Calculated properties

Crystal & Space group & System & Theory & Remark & Result & experimental value \\
\hline
ordered Sn$_{0.125}$Ge$_{0.125}$Si$_{0.75}$ & R3m & neutral missing Ge atom, 32-atom cell & r2SCAN & - & mean radial displacement of the defect's first coordination shell (positive outward) -0.369 Å; displacement d$_{max}$ of the most displaced host atom 1.222 Å & - \\
Si$_3$Ge$_2$C & Pm & - & PW91 & doubtful: it includes the strain energy of another functional's geometry & formation energy referenced to the Pm phases of SiGe and SiC 148.4 meV atom⁻¹ & - \\
ordered HfS$_{0.75}$Te$_{1.25}$ & - & two-dimensional crystal & PBE & - & mean distance to the closest neighbouring atom 2.676 Å; thickness d from the bottommost to the topmost atom 3.959 Å; cell parameter a 3.827 Å; b 13.29 Å; avg. distance from Te to its 3 NNs 2.901 Å & - \\
V$_2$CN(110) surface & P4/mmm & 8.3 Å film & r2SCAN & - & density of states within about 0.2 eV of the Fermi energy 0.773 states/eV per atom & - \\
zinc-blende CuBr(110) surface & - & 6.1 Å film & HSE06 & - & E$_{vac}$ − E$_{VBM}$ 6.33 eV & - \\
HfSn$_2$SSe$_5$ & Cm & - & rev-vdW-DF2 & - & atomic volume 25.6 Å³/atom & - \\
Na$_2$MnCl$_4$(010) surface & Pbam & 17.6 Å film & PBEsol & - & max. atomic spin moment m$_s$ 4.276 μ_B & - \\
SnGeSi$_2$O$_8$ & P1 & - & PBE0@PBE & - & calculated band gap E$_g$ 5.86 eV & - \\
BiVC$_2$ & P6$_3$mc & two-dimensional crystal, 2 layers & PBE+D3(BJ) & - & mean distance to the closest neighbouring atom 2.024 Å; thickness d from the bottommost to the topmost atom 10.33 Å; average layer spacing d$_{avg}$ 6.880 Å & - \\
Ga$_2$NAs(11$\bar{2}$0) surface & P3m1 & 3.6 Å film & r2SCAN & - & EA 3.12 eV & - \\
CuAl$_3$ & P$\bar{3}$m1 & Ge-on-Al substitution (next to 9 Al and 3 Cu), 1 in 27 & LDA & - & density of states within about 0.4 eV of the Fermi energy 0.316 states/eV per atom & - \\
beta-Si$_3$N$_4$ & - & In-on-Si substitution, 16.7% In & LDA & - & calculated max. energy gap near E$_F$ 3.285 eV; calculated occupied-unoccupied gap 0.000 eV & undoped Si3N4 (amorphous): band gap = 4.8 eV (photoelectron spectroscopy) \\
ScInGa$_2$O$_6$ & P$\bar{3}$m1 & Pb-on-Ga substitution, 1 in 6 & PBEsol & - & cell parameter a 3.360 Å; cell parameter along the c axis 12.08 Å; average nearest-neighbor distance at the 5-coordinate dopant site 2.193 Å; relative change in volume per atom 4.983 % & - \\
Sc$_2$InN$_3$ & P$\bar{3}$m1 & neutral missing In atom, 48-atom cell, from the pure elements & r2SCAN+rVV10 & - & defect formation energy 5.65 eV & - \\
α-quartz SiO2 & P3221 & (0001) surface, 16.3 Å film & r2SCAN0+D4 & - & calculated band gap E$_g$ 6.69 eV & bulk SiO2 (quartz, P3121): band gap = 9.0 eV (approximate) \\
TiTaSi$_4$(110) surface & C2/m & 6.8 Å film & PBEsol & - & surface energy per unit area 2.02 J m-2 & - \\